Computed values

At the r2SCAN+rVV10 level, Y₂CeRb₃Te₆ (space group C2/m) shows an electrons per atom (filled shells, Rb 4p) of 6.0, a band centre from the valence band top (filled shells, Rb 4p) of -11.71 eV, an electrons per atom (filled shells, Ce 5d) of 1.8, an electrons per atom (filled shells, Ce 4f) of 1.2, a band centre from the valence band top (filled shells, Ce 4f) of -0.16 eV and an electrons per atom (filled shells, Y 4d) of 1.8.